Calculated properties

formula & system & functional & remark & C_Q (e²qQ/h) of ⁶⁷Zn [MHz] & ηQ \\
\hline
InGaZnO4 in a low-density amorphous state at 5.24 g/cm³ & Zn atom (neighbours O at 1.94 and 1.96 Å; H at 1.75 Å; nearest metal Ga at 2.56 Å; 1.34 Å from the defect) at an O vacancy holding one H (charge -1; as H on metal; the missing O was bonded to 1 Ga and 2 Zn; nearest metals Zn at 1.3 Å, Zn at 1.6 Å, Ga at 1.7 Å, In at 3.1 Å and Zn at 3.5 Å) & LAK on r2SCAN geometries & such values missed their lab check; a learned potential made the glass; metals trap two of the electrons, and in HSE06 such forms are almost never as stable as charge +1 & 23.7 & 0.29 \\